{"formula": "amorphous Y2O3-ZrO2-La2O3-HfO2 (30.9 mol% HfO2, 17.4 mol% Y2O3 and 16.8 mol% La2O3, balance ZrO2)", "xc": "r2SCAN with HSE06's shift", "remark": "a learned potential made the glass", "calculated Tauc gap [eV]": 5.235, "real part of the refractive index at 633 nm": 2.060}
{"formula": "amorphous Y64Zr36 oxide", "xc": "r2SCAN with HSE06's shift", "remark": "a learned potential made the glass", "calculated Tauc gap [eV]": 5.295, "real part of the refractive index at 633 nm": 2.062}